First-principles data

At the DFT-r2SCAN level, SnPd6Ba12 (space group Im-3, No. 204) shows a bulk modulus B of 18 GPa.
According to DFT-r2SCAN, HfZr3Co4 (space group Pmmm) has a density of states at the Fermi energy including spin-orbit interaction of 0.50 per eV per atom and a cohesive energy including spin-orbit coupling of 5.51 eV/atom.